[EAM (force field)] ZrPd2Cu (001) surface (Pmmn, no. 59), 9.7 Å film: surface formation energy = 2.03 J/m2